{"compound": "a-InGaZnO₄ model prepared by cooling at 3 K/ps", "system": "O atom (bonded to 3 In at 2.07 to 2.18 Å), defect-free, quenched sample 2", "method": "LAK on r2SCAN geometries", "remark": "such values missed their lab check; a learned potential made the glass", "¹⁷O QCC (C_Q) [MHz]": 4.76}